Calculated properties

r2SCAN+rVV10 predicts that cubic SrTiO₃(100)/tetragonal HfO₂(001) has a work of separation of 1.72 J/m², a shortest distance across of 1.93 Å and an interface dipole of -0.958 eV.
r2SCAN+rVV10 predicts that cubic NaCl(100)/cubic KZnF₃(100), lattice match 3 has a work of separation of 0.439 J/m², a shortest distance across of 2.30 Å and an interface dipole of -0.822 eV.
r2SCAN+rVV10 gives trigonal SnS₂(0001)/orthorhombic Al₂TiO₅(010) a work of separation of 0.314 J/m², a shortest distance across of 2.94 Å and an interface dipole of -0.138 eV.
r2SCAN+rVV10 gives cubic NaCl(100)/ε-GaSe(0001) a work of separation of 0.187 J/m², a shortest distance across of 3.49 Å and an interface dipole of -0.0831 eV.
r2SCAN+rVV10 predicts that hexagonal BN(0001)/rock-salt MgO(100) has a work of separation of 0.399 J/m², a shortest distance across of 2.90 Å and an interface dipole of -0.127 eV.
r2SCAN+rVV10 predicts that B2 HoRh(110)/hexagonal AlN(101̄0) (remark: this method failed a lab check: work of separation) has a work of separation of 2.11 J/m².
r2SCAN+rVV10 gives trigonal CaO₂H₂(0001)/monoclinic MnPS₃(001) a work of separation of 0.260 J/m², a shortest distance across of 2.79 Å and an interface dipole of -0.289 eV.
r2SCAN+rVV10 gives cubic SrTiO₃(110)/hexagonal CuScO₂(112̄2), lattice match 3 a work of separation of 1.69 J/m², a shortest distance across of 1.85 Å and an interface dipole of 0.437 eV.
r2SCAN+rVV10 gives Pd(001) on top of rock salt-type NbN(001) a work of separation of 2.94 J/m², a work of adhesion (at most twice the metal's surface energy) of 2.94 J/m², a contact angle of 66.3 degrees and a spacing of 1.99 Å.
r2SCAN+rVV10 gives Fm-3m LiF(100) on Pnma CaSnO3(010) a work of separation of 1.07 J/m², a shortest distance across of 1.95 Å and an interface dipole of -1.22 eV.
r2SCAN+rVV10 predicts that cubic ZnS(110)/cubic PbS(110) has a work of separation of 0.393 J/m², a shortest distance across of 2.35 Å and an interface dipole of 1.10 eV.
r2SCAN+rVV10 predicts that I4/mmm NbPd3(112) on I4/mmm Pa(110) has a work of separation of 3.82 J/m², a shortest distance across of 2.74 Å and a contact potential of 1.29 eV.